Calculated properties

At the r2SCAN on HSE06 geometries level, a Cr-for-Ti substitution in anatase (titanium(IV) oxide) (charge +1, spin 1/2, about Cs symmetry, nucleus: O with 2 Ti at 1.88 to 1.92 Å and 1 Cr at 2.07 Å, 2.07 Å from the atom with the most spin) (remark: in a test radical the isotropic part was over 25% off the all-electron value) shows an a_iso(¹⁷O) of -3.43 MHz and a ¹⁷O anisotropic HFCC A_aniso (A∥ = A_iso + 2A_aniso) of -4.42 MHz.
At the r2SCAN on HSE06 geometries level, Os on Zr's site in monoclinic ZrO2 in P21/c (charge +3, spin 1/2, about C1 symmetry, nucleus: O with 1 Os at 1.96 Å and 2 Zr at 2.16 to 2.17 Å, 1.96 Å from the atom with the most spin) (remark: in a test radical the isotropic part was over 25% off the all-electron value) shows an a_iso(¹⁷O) of -2.72 MHz and a ¹⁷O anisotropic HFCC A_aniso (A∥ = A_iso + 2A_aniso) of -5.12 MHz.
According to hybrid DFT (HSE06), a Ca-for-Y substitution next to a N-for-O substitution in cubic yttrium(III) oxide in Ia-3 (charge +1, spin 1/2, on the Y site with 6 O at a mean 2.28 Å, about C1 symmetry, nucleus: O with 4 Y at 2.22 to 2.35 Å, 3.01 Å from the atom with the most spin) has an a_iso(¹⁷O) of -1.89 MHz, a ¹⁷O anisotropic HFCC A_aniso (A∥ = A_iso + 2A_aniso) of -1.35 MHz, a Voronoi atomic spin population ρ of 0.007 electrons and a net p-electron spin within the atom's projector augmented-wave sphere of 0.005 electrons.
At the PBEsol on HSE06 geometries level, a C-for-O substitution next to a Sr-for-Hf substitution in hafnium zirconate in Pc (polar orthorhombic phase, Hf and Zr in alternate (001) planes, charge -1, spin 1/2, on the O site with 2 Hf and 1 Zr at a mean 2.11 Å, about C1 symmetry, nucleus: O with 2 Hf at 2.16 to 2.46 Å and 2 Zr at 2.18 to 2.19 Å, 2.65 Å from the atom with the most spin) shows an a_iso(¹⁷O) of -13.0 MHz, a ¹⁷O anisotropic HFCC A_aniso (A∥ = A_iso + 2A_aniso) of -4.74 MHz, an eQV_zz/h at the ¹⁷O nucleus of 1.05 MHz and a Voronoi atomic spin population ρ of 0.034 electrons.
At the DD-PBE0 on HSE06 geometries level, an Os-for-Zn substitution in wurtzite zinc monoxide (charge +1, spin 3/2, about Cs symmetry, nucleus: O with 4 Zn at 1.97 to 1.98 Å, 3.44 Å from the atom with the most spin) (remark: the ground state is unsure) shows an a_iso(¹⁷O) of -9.67 MHz, a ¹⁷O anisotropic HFCC A_aniso (A∥ = A_iso + 2A_aniso) of -1.41 MHz, an eQV_zz/h at the ¹⁷O nucleus of 0.37 MHz and a Voronoi atomic spin population ρ of 0.031 electrons.
According to r2SCAN on HSE06 geometries, a La-for-Hf substitution next to the Cu interstitial in baddeleyite-type hafnium dioxide (charge +1, spin 1/2, about C1 symmetry, nucleus: O with 1 Cu at 1.91 Å, 2 Hf at 2.14 to 2.15 Å and 1 La at 2.42 Å, 1.91 Å from the atom with the most spin) (remark: in a test radical the isotropic part was over 25% off the all-electron value) has an a_iso(¹⁷O) of -33.6 MHz and a ¹⁷O anisotropic HFCC A_aniso (A∥ = A_iso + 2A_aniso) of -18.4 MHz.
At the r2SCAN on HSE06 geometries level, a N-for-O substitution next to a N-for-O substitution in hexagonal germanium oxide (charge -1, spin 1/2, about C1 symmetry, nucleus: O with 2 Ge at 1.73 to 1.77 Å, 2.91 Å from the atom with the most spin) (remark: this charge is never the stable one; in a test radical the isotropic part was over 25% off the all-electron value) shows an a_iso(¹⁷O) of -5.71 MHz and a ¹⁷O anisotropic HFCC A_aniso (A∥ = A_iso + 2A_aniso) of -3.25 MHz.
At the r2SCAN on HSE06 geometries level, a Be-for-Ga substitution next to a Ti-for-Ga substitution in monoclinic gallia (charge +1, spin 1/2, on the Ga site with 4 O at a mean 1.84 Å and the Ga site with 6 O at a mean 2.00 Å, about Cs symmetry, nucleus: O with 1 Be at 1.59 Å and 2 Ga at 1.83 to 1.94 Å, 2.68 Å from the atom with the most spin, mean of 2 alike) (remark: in a test radical the isotropic part was over 25% off the all-electron value) shows an a_iso(¹⁷O) of -5.95 MHz and a ¹⁷O anisotropic HFCC A_aniso (A∥ = A_iso + 2A_aniso) of -7.89 MHz.
At the hybrid DFT (HSE06) level, a N-for-O substitution next to an In vacancy in bixbyite indium sesquioxide (charge 0, spin 1, on the In site with 6 O at a mean 2.19 Å, about C1 symmetry, nucleus: O with 4 In at 2.17 to 2.22 Å, 2.91 Å from the atom with the most spin) shows an a_iso(¹⁷O) of -7.14 MHz, a ¹⁷O anisotropic HFCC A_aniso (A∥ = A_iso + 2A_aniso) of -1.57 MHz, a Voronoi atomic spin population ρ of 0.028 electrons, an integrated s spin density inside the atomic PAW sphere of 0.002 electrons and a net p-electron spin within the atom's projector augmented-wave sphere of 0.022 electrons.
According to DD-PBE0 on HSE06 geometries, Hf on Al's site next to Hf on Al's site in alpha-Al2O3 in R-3c (charge -1, spin 1/2, about Ci symmetry, nucleus: O with 3 Al at 1.83 to 2.11 Å and 1 Hf at 2.13 Å, 2.13 Å from the atom with the most spin, mean of 2 alike) has an a_iso(¹⁷O) of -5.49 MHz, a ¹⁷O anisotropic HFCC A_aniso (A∥ = A_iso + 2A_aniso) of -4.28 MHz, an eQV_zz/h at the ¹⁷O nucleus of 2.78 MHz and a Voronoi atomic spin population ρ of 0.051 electrons.
At the hybrid DFT (HSE06) level, N on O's site next to a vacancy of In in InGaZnO4 in P2/m (Ga and Zn ordered in rows, charge -1, spin 1/2, on the In site with 6 O at a mean 2.19 Å and the O site with 1 Ga and 3 In at a mean 2.15 Å, about C1 symmetry, nucleus: O with 2 Ga at 1.88 to 1.95 Å and 2 Zn at 2.00 to 2.25 Å, 2.72 Å from the atom with the most spin) (remark: this charge is never the stable one) shows an a_iso(¹⁷O) of -15.6 MHz, a ¹⁷O anisotropic HFCC A_aniso (A∥ = A_iso + 2A_aniso) of -4.61 MHz, an eQV_zz/h at the ¹⁷O nucleus of 4.52 MHz, a η of 0.55, a Voronoi atomic spin population ρ of 0.026 electrons and an integrated s spin density inside the atomic PAW sphere of 0.002 electrons.
According to DD-PBE0 on HSE06 geometries, Li on Mg's site next to a vacancy of O in MgO in Fm-3m (charge 0, spin 1/2, about C4v symmetry, nucleus: O with 6 Mg at 2.09 to 2.13 Å, 3.67 Å from the atom with the most spin, mean of 4 alike) has an a_iso(¹⁷O) of -15.4 MHz, a ¹⁷O anisotropic HFCC A_aniso (A∥ = A_iso + 2A_aniso) of -2.86 MHz, an eQV_zz/h at the ¹⁷O nucleus of -0.56 MHz and a Voronoi atomic spin population ρ of 0.018 electrons.
According to PBEsol on HSE06 geometries, a Zr-for-Si substitution next to interstitial O in quartz (silicon(IV) oxide) in P3221 (charge +1, spin 1/2, about C1 symmetry, nucleus: O with 1 O at 1.31 Å and 1 Zr at 2.32 Å, part of the defect and with the most spin) has an a_iso(¹⁷O) of -21.2 MHz, a ¹⁷O anisotropic HFCC A_aniso (A∥ = A_iso + 2A_aniso) of -98.8 MHz, an eQV_zz/h at the ¹⁷O nucleus of 15.6 MHz and a Voronoi atomic spin population ρ of 0.589 electrons.
At the hybrid DFT (HSE06) level, a Cu-for-Hf substitution in zircon-type hafnium(IV) silicate (charge -1, spin 1, about C2v symmetry, nucleus: O with 1 Si at 1.63 Å and 2 Hf at 2.13 to 2.29 Å, 4.44 Å from the atom with the most spin, mean of 2 alike) shows an a_iso(¹⁷O) of -1.73 MHz, a ¹⁷O anisotropic HFCC A_aniso (A∥ = A_iso + 2A_aniso) of -1.20 MHz, an eQV_zz/h at the ¹⁷O nucleus of -3.10 MHz, a η of 0.87, a Voronoi atomic spin population ρ of 0.012 electrons and a net p-electron spin within the atom's projector augmented-wave sphere of 0.011 electrons.
According to DD-PBE0 on HSE06 geometries, Re on Ti's site in tetragonal SrTiO3 in I4/mcm (charge 0, spin 3/2, about C4h symmetry, nucleus: O with 2 Ti at 1.93 to 1.98 Å and 3 Sr at 2.75 to 2.76 Å, 4.38 Å from the atom with the most spin, mean of 24 alike) (remark: some of the distortion may be the host's own) has an a_iso(¹⁷O) of -0.08 MHz, a ¹⁷O anisotropic HFCC A_aniso (A∥ = A_iso + 2A_aniso) of -0.20 MHz, an eQV_zz/h at the ¹⁷O nucleus of -1.00 MHz and a Voronoi atomic spin population ρ of 0.003 electrons.
According to DD-PBE0 on HSE06 geometries, a La-for-Zr substitution next to the H interstitial in zirconium(IV) silicate in I41/amd (charge +2, spin 1, about C1 symmetry, nucleus: O with 1 Si at 1.60 Å, 1 Zr at 2.17 Å and 1 La at 2.41 Å, 2.33 Å from the atom with the most spin) (remark: the defect's images may have set the spin's place) has an a_iso(¹⁷O) of -5.77 MHz, a ¹⁷O anisotropic HFCC A_aniso (A∥ = A_iso + 2A_aniso) of -15.9 MHz, an eQV_zz/h at the ¹⁷O nucleus of 4.46 MHz and a Voronoi atomic spin population ρ of 0.179 electrons.